Calculated properties

With HSE06, we obtain for NaZnVCl6 in P-31c a sizes of the largest moments within atomic spheres (V) of 1.76 μB.

Calculations on Y2ScZr in Amm2 with r2SCAN yield an electrons per atom (filled shells, Y 4d) of 2.1, a band centre from the Fermi level (filled shells, Y 4d) of -0.95 eV, an electrons per atom (filled shells, Sc 3d) of 1.8, a band centre from the Fermi level (filled shells, Sc 3d) of -0.76 eV, an electrons per atom (filled shells, Zr 4d) of 3.1 and a band centre from the Fermi level (filled shells, Zr 4d) of -0.87 eV.

With r2SCAN, we obtain for Mg3Ag2Ga2 in Immm a reflectance (450 nm) of 76 %, a reflectance (550 nm) of 77 %, a reflectance (633 nm) of 74 % and a reflectance (650 nm) of 73 %.

With r2SCAN, we obtain for Sr2Sb2O2Se3 in C2/m a shear modulus of 21.4 GPa, a Young's modulus of 54.9 GPa, a Poisson ratio of 0.28, a density of 5.29 g/cm³, a hydrostatic bulk modulus of 40.4 GPa and a universal anisotropy index of 1.1.

Calculations on LiBaGe2 in Pnma with r2SCAN yield a reflectance (450 nm) of 40 %, a reflectance (550 nm) of 34 %, a reflectance (633 nm) of 33 % and a reflectance (650 nm) of 33 %.

With r2SCAN, we obtain for Ca2CuNiN2 in Pmmm a volume of 15 Å³ per atom.

Calculations on Rb2ZnAsH in P21/m with r2SCAN+rVV10 yield a mean Bader charge (Rb) of 0.75 e, a mean Bader charge (Zn) of 0.37 e, a mean Bader charge (As) of -1.30 e and a mean Bader charge (H) of -0.57 e.

Calculations on Sc3Zr4TaN8 in R-3m with r2SCAN yield a mean Bader charge (Sc) of 1.79 e, a mean Bader charge (Zr) of 2.01 e, a mean Bader charge (Ta) of 2.11 e and a mean Bader charge (N) of -1.94 e.

With r2SCAN, we obtain for Sr2Mg2Ga in C2/c a volume of 31 Å³ per atom.

With r2SCAN, we obtain for Y3Pd3Al2 in P6_3/mcm a calculated band gap of 0.0 eV.

Calculations on CoAl4B2O10 in P2_1/c with r2SCAN+U yield an electrons per atom (filled shells, O 2p) of 5.1 and a band centre from the valence band top (filled shells, O 2p) of -3.91 eV.

With r2SCAN, we obtain for Ni2ZnSn in Fm-3m a shear modulus of 41.1 GPa, a Young's modulus of 113 GPa, a Poisson ratio of 0.38, a density of 9.33 g/cm³, a hydrostatic bulk modulus of 156 GPa and a universal anisotropy index of 3.7.